Simulation summary

aniline adsorbed on a free monolayer of MoS2, with one top S in 16 missing, molecularly adsorbed at 0.72 per nm² by r²SCAN+rVV10 (remark: not checked against measurements) => E_ads (negative for stable adsorption) -0.64 eV
atomic F adsorbed on TiN(111), with a full layer of O in the places of the next N, and H on one O in three, adsorbate loading of 1.08 per nm² by RPA@PBEsol//r²SCAN+rVV10 (remark: not checked against measurements; an idealized termination; a bond of the surface opens) => E_ads (negative for stable adsorption) -3.54 eV
Co(iPr-amd)2 adsorbed on Co(0001), iPr-amd: N,N'-diisopropylacetamidinate by optB88-vdW//rev-vdW-DF2 (remark: the same calculation in rev-vdW-DF2 missed its lab check) => adsorption energy (negative values indicate binding) -3.23 eV, reaction energy to form it from solid cobalt and gaseous CH4, NH3 and H2 11.66 eV
SiH2(NEt2)2 adsorbed on α-cristobalite SiO2(101) with 2.4 OSiMe3 and 2.4 OH per nm², molecularly adsorbed at 0.61 per nm² by r²SCAN+rVV10 (remark: not checked against measurements; one of several forms of this termination) => E_ads (negative for stable adsorption) -0.65 eV